First-principles data

r²SCAN+rVV10 gives Zr2Se3I (space group P2_1/m, #11) a calculated density of 5.50 g/cm3, an energy above the lowest-energy combination of other phases of 40 meV/atom, a cohesive energy of 5.02 eV/atom and an electronic density of states at the Fermi level N(EF) of 0.43 per eV per atom.
PBE predicts that YNi2Sn2 (space group P2_1/m, #11) has a calculated density of 7.53 g/cm3, an energy above the lowest-energy combination of other phases of 21 meV/atom, a cohesive energy of 4.50 eV/atom and an electronic density of states at the Fermi level N(EF) of 0.57 per eV per atom.
r2SCAN gives LaCu2O4 (space group C2/c, #15) a calculated density of 6.51 g/cm3 and an energy above the lowest-energy combination of other phases of -13 meV/atom.
PBE predicts that NdTaS3 (space group Pma2, #28) has a calculated density of 6.72 g/cm3, an energy above the lowest-energy combination of other phases of 41 meV/atom and an electronic density of states at the Fermi level N(EF) of 0.14 per eV per atom.
r2SCAN predicts that Gd2Pd11Tl3 (space group Pmmm, #47) has a calculated density of 12.45 g/cm3, an energy above the lowest-energy combination of other phases of 75 meV/atom, a cohesive energy of 4.20 eV/atom and an electronic density of states at the Fermi level N(EF) of 0.21 per eV per atom.
r2SCAN gives dysprosium(III) sulfide (space group R-3, #148) a calculated density of 5.32 g/cm3. Experiment gives Dy2S3 (phase not stated) a density of 6.54 g/cm³.
r²SCAN+U gives Cs9Ni8O17 (space group P1, #1) a calculated density of 4.29 g/cm3 and an energy above the lowest-energy combination of other phases of 50 meV/atom.
PBE gives L12 TaCo3 (space group Pm-3m) a calculated density of 12.36 g/cm3, an energy above the lowest-energy combination of other phases of 7 meV/atom, a cohesive energy of 6.04 eV/atom and an electronic density of states at the Fermi level N(EF) of 0.83 per eV per atom. In the lab, it shows a density of 12.25 g/cm³ (α, Cu3Au type, X-ray density, metastable phase, X-ray diffraction).
r2SCAN predicts that silver(I) sulfide (space group Cmcm, #63) has a calculated density of 6.73 g/cm3, an energy above the lowest-energy combination of other phases of -46 meV/atom and a cohesive energy of 3.02 eV/atom. As measured, Ag2S (P21/c) has a cohesive energy of 3.03 eV per atom (heats of formation). As measured, Ag2S (phase not stated) has a density of 7 g/cm³ (acanthite or argentite, not distinguished).
r²SCAN+D4 predicts that S2O3Cl4 (space group P-1) (no spin) has a calculated density of 2.10 g/cm3.
r2SCAN gives BaRuOsO6 (space group P-6c2, #188) a calculated density of 6.44 g/cm3, an energy above the lowest-energy combination of other phases of -1 meV/atom and a cohesive energy of 5.41 eV/atom.
r²SCAN+rVV10 predicts that NH4FeS2 (space group C2/c, #15) has a calculated density of 2.25 g/cm3, an energy above the lowest-energy combination of other phases of -32 meV/atom and a cohesive energy of 3.62 eV/atom.
r2SCAN predicts that alpha-NaVO2 has a calculated density of 4.26 g/cm3.
PBEsol gives LaPd2P2 (space group I4/mmm, #139) a calculated density of 8.05 g/cm3 and an electronic density of states at the Fermi level N(EF) of 0.31 per eV per atom.
r2SCAN predicts that Cs4AuTlSn3 (space group Cc, #9) has a calculated density of 5.44 g/cm3, an energy above the lowest-energy combination of other phases of -10 meV/atom and a cohesive energy of 2.39 eV/atom.
r²SCAN+U gives LiCo2CrO4 (space group P-1, #2) a calculated density of 5.41 g/cm3 and an energy above the lowest-energy combination of other phases of 36 meV/atom.
r2SCAN gives double perovskite barium indium niobate a calculated density of 6.70 g/cm3, an energy above the lowest-energy combination of other phases of -75 meV/atom and a cohesive energy of 5.90 eV/atom.
r2SCAN gives ZrTiAl (space group P63/mmc) a calculated density of 4.96 g/cm3, a cohesive energy of 5.02 eV/atom and an electronic density of states at the Fermi level N(EF) of 0.927 per eV per atom.
r²SCAN+rVV10 predicts that BOF (space group P3m1) has a calculated density of 3.20 g/cm3, an energy above the lowest-energy combination of other phases of 124 meV/atom and a cohesive energy of 6.00 eV/atom.
r2SCAN predicts that Ti2Cd7B2 (space group P-6m2, #187) has a calculated density of 7.80 g/cm3, a cohesive energy of 2.96 eV/atom and an electronic density of states at the Fermi level N(EF) of 0.40 per eV per atom.
r2SCAN predicts that MgRhH (space group P4/mmm, #123) has a calculated density of 6.44 g/cm3, an energy above the lowest-energy combination of other phases of -61 meV/atom, a cohesive energy of 3.62 eV/atom and an electronic density of states at the Fermi level N(EF) of 0.24 per eV per atom.
r²SCAN+U+rVV10 gives tungsten trifluoride (space group Im-3, #204) a calculated density of 6.66 g/cm3.
r2SCAN gives SrAl2Ge2 (space group P-3m1, #164) a calculated density of 4.12 g/cm3, an energy above the lowest-energy combination of other phases of -121 meV/atom, a cohesive energy of 3.84 eV/atom and an electronic density of states at the Fermi level N(EF) of 0.05 per eV per atom.
r2SCAN gives γ-tin(IV) nitride a calculated density of 7.42 g/cm3, an energy above the lowest-energy combination of other phases of 89 meV/atom and a cohesive energy of 4.05 eV/atom. Experiment gives it a density of 7.42 g/cm³ (γ, spinel).